Formula	Space group	Case	Functional	Remark	Result
ScSb5Se6Te3	-	P substituting for Te (site 3 of 3) in a sheet, 1 in 9	r2SCAN	doubtful	work function 5.07 eV
TaW2MoAs6	#8	Ta_As^{0} (next to 1 As, 1 Mo, 2 Ta and 1 W), vs. pure elements, 30 atoms/cell	HSE06	doubtful: it includes the strain energy of another functional's geometry	formation energy 1.86 eV